First-principles data

formula; symmetry; theory; remark; result
SrCa2AuN; P4/mmm; PET-OMAD-S (machine-learned potential); -; "C44 20.95 GPa; ν (Hill average) 0.267; longitudinal sound speed in the polycrystalline material 4.072 km/s; polycrystalline transverse sound velocity 2.298 km/s; Θ_D (elastic) 266.6 K"
SnAuNi₂; Fm3̄m, No. 225; GAM; -; "C44 102.4 GPa; ν (Hill average) 0.330"
Cu₂NiIr; P4mm, No. 99; PET-OMat-S (machine-learned potential); -; "C44 109.7 GPa; ν (Hill average) 0.314; longitudinal sound speed in the polycrystalline material 4.806 km/s; polycrystalline transverse sound velocity 2.504 km/s; Θ_D (elastic) 360.9 K"
RhIrHfMg; F4̄3m, No. 216; LDA; -; "C44 100.7 GPa; ν (Hill average) 0.326; longitudinal sound speed in the polycrystalline material 4.779 km/s; polycrystalline transverse sound velocity 2.428 km/s; Θ_D (elastic) 326.0 K"
BiInAu; P6₃mc, No. 186; PET-OMat-S (machine-learned potential); -; "C44 9.24 GPa; ν (Hill average) 0.397; longitudinal sound speed in the polycrystalline material 2.508 km/s; polycrystalline transverse sound velocity 1.035 km/s; Θ_D (elastic) 115.2 K"
In₄NP₂As; R3m, No. 160; PET-MAD-S 1.6 (machine-learned potential); -; "C44 27.02 GPa; ν (Hill average) 0.310; empirical Vickers hardness estimate 4.649 GPa; longitudinal sound speed in the polycrystalline material 4.566 km/s; polycrystalline transverse sound velocity 2.395 km/s; Θ_D (elastic) 278.1 K"
IrKS₂; R3m, No. 160; PET-OMAD-S (machine-learned potential); -; "C44 29.77 GPa; ν (Hill average) 0.279; longitudinal sound speed in the polycrystalline material 4.496 km/s; polycrystalline transverse sound velocity 2.490 km/s; Θ_D (elastic) 305.7 K"
Pt2Cu3Al3; P-62m; SevenNet-l3i5 (machine-learned potential); -; "C44 35.02 GPa; ν (Hill average) 0.373; longitudinal sound speed in the polycrystalline material 4.010 km/s; polycrystalline transverse sound velocity 1.803 km/s; Θ_D (elastic) 248.9 K"
Mo₂HfC₂N; P3m1, No. 156; PET-OMat-S (machine-learned potential); doubtful: the cell is unstable against strain in DFT; "C44 40.63 GPa; ν (Hill average) 0.385; longitudinal sound speed in the polycrystalline material 5.478 km/s; polycrystalline transverse sound velocity 2.366 km/s; Θ_D (elastic) 356.3 K"
TiAlC2; P4/mmm; SevenNet-0 (machine-learned potential); -; "C44 115.6 GPa; ν (Hill average) 0.301; longitudinal sound speed in the polycrystalline material 10.37 km/s; polycrystalline transverse sound velocity 5.527 km/s; Θ_D (elastic) 853.1 K"
CdGa4P4Te; R3m; PET-OMat-S+D3(BJ) (machine-learned potential); -; "C44 14.29 GPa; ν (Hill average) 0.330; longitudinal sound speed in the polycrystalline material 4.714 km/s; polycrystalline transverse sound velocity 2.375 km/s; Θ_D (elastic) 281.2 K"
Ga₂Pt₂ScSr; P3̄m1, No. 164; PET-MAD-S 1.6 (machine-learned potential); -; "C44 25.76 GPa; ν (Hill average) 0.325; longitudinal sound speed in the polycrystalline material 3.739 km/s; polycrystalline transverse sound velocity 1.905 km/s; Θ_D (elastic) 231.6 K"
WMoSi2; P4mm; PET-OMAD-S (machine-learned potential); -; "C44 182.1 GPa; ν (Hill average) 0.246; longitudinal sound speed in the polycrystalline material 6.308 km/s; polycrystalline transverse sound velocity 3.660 km/s; Θ_D (elastic) 503.8 K"
ordered Cs₁.₅Rb₀.₅NaAs; P3m1, No. 156; PET-OMAD-S (machine-learned potential); -; "C44 9.04 GPa; ν (Hill average) 0.258; longitudinal sound speed in the polycrystalline material 2.446 km/s; polycrystalline transverse sound velocity 1.396 km/s; Θ_D (elastic) 137.7 K"
CsN₃; P4/mmm, No. 123; SevenNet-l3i5+D3(BJ) (machine-learned potential); -; "C44 2.63 GPa; ν (Hill average) 0.346"
In₃Au₂Sb; R3m, No. 160; PET-OMAD-S (machine-learned potential); -; "C44 8.07 GPa; ν (Hill average) 0.451; longitudinal sound speed in the polycrystalline material 2.845 km/s; polycrystalline transverse sound velocity 0.853 km/s; Θ_D (elastic) 100.4 K"